DFT results

clean monoclinic HfO2(-111) surface, O atom (in ClOS; bonded to S, and to Hf of the surface) of reacted SOCl2 (split into ClOS (on Hf and O) and Cl (on Hf)), surface concentration Γ = 0.76 nm⁻² / r2SCAN+rVV10 (remark: other products may be lower) / r(O-S): 1.46 angstrom / bond length between adsorbate O and surface Hf: 2.39 angstrom / vertical distance above the highest heavy atom of the adsorbate-free surface: 1.0 angstrom